formula & space group & system & functional & remark & formation energy E_f [eV] \\
\hline
beta-cristobalite SiO2 & I-42d, tetragonal & neutral vacant O site (VO), O-rich case, periodic cell with 24 atoms & r2SCAN meta-GGA & - & 5.52 \\
ZrTi3Se8 & - & neutral Ti vacancy in a sheet, 36-atom cell, from the pure elements & DFT (PBEsol) & doubtful & 6.14 \\
Pd4Zn2GaSn & P4/mmm & neutral Sn-on-Pd antisite, 32-atom cell, from the pure elements & OFR2 & doubtful: it includes the strain energy of another functional's geometry & 2.13 \\
Al6Co5Fe & Cmmm, orthorhombic & neutral B at an interstitial site (B_i), 36-atom supercell, referenced to the pure elements & DFT (PBEsol) & - & 3.08 \\
CdZnO2 & I-42d & neutral Cd vacancy, 32-atom cell, from the pure elements & SevenNet-0 (machine-learned potential) & - & 4.25 \\
Al7As6Sb & R3m, rhombohedral & neutral vacant As site (VAs) (site 5 of 6), 42-atom supercell, referenced to the pure elements & HSE06 hybrid DFT & doubtful: it includes the strain energy of another functional's geometry & 4.71 \\
Mg3Y3CuZnGa & P3 & neutral Y interstitial, 27-atom cell, from the pure elements & r2SCAN meta-GGA & - & 3.26 \\
Sc5RhAu4 & P4/mmm & neutral Au vacancy (14-fold site), 40-atom cell, from the pure elements & r2SCAN+SOC & doubtful: it includes the strain energy of another functional's geometry & 1.99 \\
Al5Ga2Sb7 & I-4m2, tetragonal & neutral vacant Sb site (VSb) (site 1 of 4), 28-atom supercell, referenced to the pure elements & PET-MAD-S 1.6+D3(BJ) (machine-learned potential) & - & 3.26 \\
Sc4CSb2 & I4/mmm, tetragonal & neutral vacant Sc site (VSc) (10-fold site), 35-atom supercell, referenced to the pure elements & MACE-MPA-0 (machine-learned potential) & - & 1.59 \\
Pb2Pd3Te2 & Pmmn, orthorhombic & neutral vacant Pd site (VPd) (10-fold site), 28-atom supercell, referenced to the pure elements & DFT (PBEsol) & - & 0.78 \\
RbHgTlCl6 & P312 & neutral O interstitial, 27-atom cell, from the pure elements & MACE-MPA-0 (machine-learned potential) & - & 0.51 \\